DFT results

| formula | space group | case | theory | remark | isotropic hf interaction constant a of ⁶⁹Ga [MHz] | anisotropic part (A∥ − a_iso)/2 of the ⁶⁹Ga hyperfine interaction [MHz] |
|---|---|---|---|---|---|---|
| α-GaN | - | nitrogen–hydrogen defect pair (N_{i}–H_{i}), charge +1, spin 1/2, about C1 symmetry, nucleus: Ga with 4 N at 1.91 to 1.92 Å, 1.91 Å from the atom with the most spin | PBEsol on HSE06 geometries | the isotropic part lacks core polarization | -54.4 | -1.41 |
| InGaZnO4 (indium gallium zinc oxide) | P2/m, No. 10 | rhodium-for-gallium substitution (Rh_{Ga}), Ga and Zn ordered in rows, charge +1, spin 1/2, about Cs symmetry, nucleus: Ga with 4 O at 1.88 to 1.91 Å, 3.15 Å from the atom with the most spin | DD-PBE0 on HSE06 geometries | the isotropic part lacks core polarization | -6.92 | 0.35 |
| monoclinic Ga2O3 | - | nitrogen-for-oxygen substitution (N_{O}), charge 0, spin 1/2, on the O site with 3 Ga at a mean 1.87 Å, about Cs symmetry, nucleus: Ga with 3 O at 1.84 to 1.87 Å and 1 N at 1.88 Å, 1.88 Å from the atom with the most spin, mean of 2 alike | r²SCAN on HSE06 geometries | the isotropic part lacks core polarization; in a test radical the isotropic part was over 25% off the all-electron value | -132 | 3.23 |